DFT results

Compound & Symmetry & System & Method & Remark & Result \\
\hline
RhSi2 & Fm-3m & - & LAK & - & density of states within about 0.4 eV of the Fermi level 0.290 states/eV per atom \\
Co2RuAl3 & P4/mmm & - & HSE06 hybrid DFT & - & energy of formation -0.59 eV/atom \\
KAgC2 & P4/mmm & -1.5% biaxial strain in the (110) plane & DFT-LDA & - & energy relative to the unstrained cell 7.031 meV/atom; mean in-plane stress, positive in tension -3.416 GPa \\
LiCd2AlSe4 & I-42m & - & HSE06 hybrid DFT & without LO-TO splitting & top optical phonon 357 cm-1 \\